[HSE06+D3] Te2Th (space group No. 166): formation energy = -1.3 eV/atom
[DFT (r2SCAN)] Al2N4SiZn (space group No. 82): formation energy = -1.3 eV/atom
[r²SCAN+U] CsTlCu2O2 (space group P-4): formation energy = -0.9 eV/atom
[rev-vdW-DF2] Ba3BiC4Cs4F3O12Se (space group No. 25): formation energy = -2.2 eV/atom
[DFT (r2SCAN)] Si2W (space group No. 10): formation energy = -0.3 eV/atom; vs expt.: Si2W (I4/mmm): formation enthalpy = -22.2 kcal/mol (298 K)
[DFT (r2SCAN)] C3TiV2 (space group No. 12): formation energy = -0.7 eV/atom
[DFT (r2SCAN)] CrO2 (space group No. 87): formation energy = -2.1 eV/atom; vs expt.: CrO2 (P42/mnm): formation enthalpy = -590 kJ/mol (298 K)
[r²SCAN+U] Bi17O33W3 (space group No. 1): formation energy = -1.5 eV/atom
[hybrid DFT (HSE06)] K4ZnSeS2 (space group P21/c): formation energy = -1.1 eV/atom
[DFT (r2SCAN)] As3Sb4Sn (space group No. 160): formation energy = 0.0 eV/atom
[hybrid DFT (HSE06)] wurtzite GeC (space group P63mc): formation energy = 0.4 eV/atom
[DFT (r2SCAN)] Sc2MoC3 (space group P-3m1): formation energy = -0.4 eV/atom
[hybrid DFT (HSE06)] AgCdNbO6Ti (space group No. 146): formation energy = -2.1 eV/atom
[PBE0] ordered Ba0.25Sr1.75GaNbO6 (space group No. 215): formation energy = -2.8 eV/atom
[DFT (r2SCAN)] half-Heusler TiNiPb (space group F-43m): formation energy = -0.3 eV/atom
[DFT (r2SCAN)] H4Li4Pd (space group No. 87): formation energy = -0.4 eV/atom
[r²SCAN+U] MoNi3O6 (space group No. 146): formation energy = -1.5 eV/atom
[r²SCAN+D4] GaNbSi (space group No. 141): formation energy = -0.5 eV/atom
[DFT (r2SCAN)] Ca3F2O12Ta4 (space group No. 166): formation energy = -3.4 eV/atom
[r²SCAN+U] CrO6OsPb2 (space group No. 148): formation energy = -1.5 eV/atom
[DFT (r2SCAN)] B48K6Np (space group No. 221): formation energy = -0.1 eV/atom
[r²SCAN+U] Mo2Ni3O6 (space group No. 12): formation energy = -1.5 eV/atom
[HSE06+D3] Br2InRb (space group No. 62): formation energy = -1.3 eV/atom
[DFT (r2SCAN)] ordered TlLaGe0.5Si0.5O4 (space group No. 4): formation energy = -2.6 eV/atom
[DFT (r2SCAN)] NNb2 (space group No. 60): formation energy = -1.0 eV/atom; vs expt.: NNb2 (phase not stated): formation enthalpy = -59.9 kcal/mol (298 K)
[r²SCAN+rVV10] H6N2SrTe (space group No. 15): formation energy = -0.7 eV/atom
[DFT (r2SCAN)] Be2GeS4 (space group I-42m): formation energy = -0.8 eV/atom
[r²SCAN+rVV10] MgGa2S4 (space group Fd-3m): formation energy = -1.0 eV/atom
[DFT (r2SCAN)] InN3Y3 (space group No. 123): formation energy = -1.5 eV/atom
[DFT (r2SCAN)] B2BeO4 (space group No. 14): formation energy = -2.7 eV/atom
[rev-vdW-DF2] Ac2O2Te5 (space group No. 63): formation energy = -1.6 eV/atom
[DFT (r2SCAN)] 12H-SiAlON (Al5N5O2Si) (space group No. 186): formation energy = -1.9 eV/atom